DFT results

Compound	System	Functional	Remark	Energy of the transition state relative to the gas-phase reactant [eV]
reaction Ni(iPr-dad)2* → Ni(iPr-dad)* + iPr-dad* on Ni/Si-terminated NiSi(111) precovered with 3.9 CH3 per nm²	1.54 nm² cell, iPr-dad: 1,4-diisopropyl-1,4-diazabutadiene	RPBE//rev-vdW-DF2	DFT didn't follow the whole path	3.49
conversion of surface-bound HCOOH to surface-bound COOH and one H adatom on Ru(0001) with acac preadsorbed at an areal density of 2.5 nm⁻²	1.59 nm² cell, acac: acetylacetonate	r2SCAN+rVV10//rev-vdW-DF2	the same calculation in rev-vdW-DF2 missed its lab check on clean surfaces' barriers; any barrier to entering the layer is left out; the saddle is mainly another motion than the bond's breaking	-0.69